According to r2SCAN+rVV10, ordered Hg0.5Cd0.5Te [Pnma, No. 62] has an electron band mass of 0.16 m₀.
According to r2SCAN+U+rVV10, MnTeCl6 [C2/m] has an electron band mass of 1.10 m₀.
At the r2SCAN level, Mg2CdO3 [Cc] shows an electron band mass of 0.33 m₀.
At the r2SCAN+U+rVV10 level, MnTlBr4 [P-1, No. 2] shows an electron band mass of 1.00 m₀.
At the r2SCAN+rVV10 level, C16H12BrFO2S [P-1, No. 2] shows an electron band mass of 6.60 m₀.
At the r2SCAN+rVV10 level, AgTl2CsCl4 [Cmcm, No. 63] shows an electron band mass of 0.82 m₀.
According to r2SCAN+rVV10, PuOCl [R-3m] has an electron band mass of 9.80 m₀.
At the r2SCAN+U level, MnF3 [Pbam, No. 55] shows an electron band mass of 0.89 m₀.
At the r2SCAN level, KCN4HO5 [Cc, No. 9] shows an electron band mass of 5.40 m₀.
At the r2SCAN+U+rVV10 level, WF5 [C2/c, No. 15] shows an electron band mass of 5.10 m₀.
At the r2SCAN level, Ho2CrO6 [C2/c] shows an electron band mass of 5.50 m₀.
At the r2SCAN+rVV10 level, HfAg4Se4 [I-42m, No. 121] shows an electron band mass of 0.28 m₀.
According to r2SCAN, wurtz-stannite SnCdCu2S4 has an electron band mass of 0.11 m₀.
At the r2SCAN+rVV10 level, ordered SrTe0.25Se0.75 [P2/c, No. 13] shows an electron band mass of 0.39 m₀.
At the r2SCAN+rVV10 level, Tl2Cs2TeSe2 [C2/m, No. 12] shows an electron band mass of 0.58 m₀.
At the r2SCAN level, NpCaBa2O6 [P21/c, No. 14] shows an electron band mass of 13.00 m₀.
According to r2SCAN+rVV10, NpCa2Na3Se6 [C2/m, No. 12] has an electron band mass of 3.80 m₀.
According to r2SCAN+rVV10, C22H24O4S2 [P-1, No. 2] has an electron band mass of 2.10 m₀.
According to r2SCAN, NpZnSr2S5 [Cmc21, No. 36] has an electron band mass of 12.00 m₀.
At the r2SCAN+rVV10 level, SiPF [P3m1] shows an electron band mass of 0.33 m₀.
At the r2SCAN+rVV10 level, C14H18MgO6 [P21/c] shows an electron band mass of 6.20 m₀.
At the r2SCAN+rVV10 level, K2PtAs2Se6 [P-3] shows an electron band mass of 1.10 m₀.
At the r2SCAN+rVV10 level, C4H14Cl4N2Pd [P21/c, No. 14] shows an electron band mass of 1.80 m₀.
According to r2SCAN+U, UCdLi2Cl8 [P2/m, No. 10] has an electron band mass of 8.70 m₀.
According to r2SCAN+U, FeMnYO5 [Pbam, No. 55] has an electron band mass of 2.40 m₀.
According to r2SCAN+U, BaWF5 [C2/c] has an electron band mass of 0.61 m₀.
At the r2SCAN+rVV10 level, NpSc2Ag2Se6 [C2/m, No. 12] shows an electron band mass of 5.60 m₀.
According to r2SCAN, RbSmO2 [R-3m] has an electron band mass of 0.60 m₀.
According to r2SCAN+rVV10, C5H4N2O4Zn [P21/c, No. 14] has an electron band mass of 15.00 m₀.
At the r2SCAN level, Zr2BeCaN4 [Cmcm, No. 63] shows an electron band mass of 0.38 m₀.
At the r2SCAN+rVV10 level, KCaBr3 [Cmcm] shows an electron band mass of 0.80 m₀.
According to r2SCAN+rVV10, Sn2P2O7 [P-1, No. 2] has an electron band mass of 0.95 m₀.